Simulation summary

formula; system; functional; remark; greatest force pulling the O back [eV/Å]; rise of the O at the greatest force [Å]; angle of its flight from the normal (as the O comes clear) [degrees]; kinetic energy of its lateral motion (as the O comes clear) [eV]; kinetic energy of the slab (as the O comes clear) [eV]; largest displacement in the slab (as the O comes clear) [Å]
pristine MgO(100); recoil ejection of O from the surface, one trajectory with 11.16 eV imparted along the outward normal to the topmost atom, O, held to the surface by 5 O-Mg bonds, 1.41 nm² surface cell at 0 K; r2SCAN molecular dynamics; -; 4.50; 1.61; 0; 0.00; 0.53; 0.36
rearranged form of amorphous SiO2 with OH; recoil ejection of O from the surface, kick along the outward normal to the O atom, which has 2 O-Si bonds to the surface and lies 1.59 Å below the highest atom, 1.45 nm² cell at 0 K, one trajectory after a recoil of 12.58 eV; r2SCAN molecular dynamics; a learned potential made the glass; 7.50; 0.89; 25; 0.26; 1.49; 1.79
initially bare Ru(0001), then modified (added O: 4.0 per nm²); recoil ejection of O from the surface, kick along the outward normal to the O atom, which has 3 O-Ru bonds to the surface and is outermost, 0.76 nm² cell at 0 K, one trajectory after a recoil of 6.472 eV; r2SCAN molecular dynamics; -; 4.78; 0.80; 5; 0.00; 0.16; 0.13